DFT results

compound & system & functional & remark & XPS chemical shift ΔE$_{b}$ of the Zn 2p level relative to its mean in the defect-free film [eV] \\
\hline
amorphous InGaZnO$_{4}$ generated with a cooling rate of 270 K/ps & Zn atom (neighbours O at 1.87, 1.90 and 1.93 Å; nearest metal In at 2.99 Å; 1.94 Å from the defect) at an O vacancy (charge +2; the missing O was bonded to 1 In and 3 Zn; nearest metals Zn at 1.9 Å, Zn at 2.1 Å, In at 2.6 Å, Zn at 2.9 Å and Ga at 3.3 Å) & HSE06 ΔSCF on r2SCAN geometries & not checked against measurements; a learned potential made the glass; includes a lasting rearrangement of the glass; without the cell's charged background, about 0.2 eV higher per unit of positive charge & 0.48 \\